When tetragonal SrCoIrGe2 (I-4m2) is calculated with r²SCAN (remark: metallic, and in good metals electrons carry most of the heat), the ratio of bulk to shear moduli (K/G) is 1.40, the longitudinal speed of sound is 4.35 km s⁻¹, the transverse sound velocity is 2.64 km s⁻¹, the average sound velocity is 2.91 km s⁻¹, the θ_Debye is 329 K and the κ_min is 0.77 W/m·K. We ran r²SCAN+U on tetragonal Cs3Cu2F7 (I4/mmm) and found that its net magnetization is 0.00 μB per atom.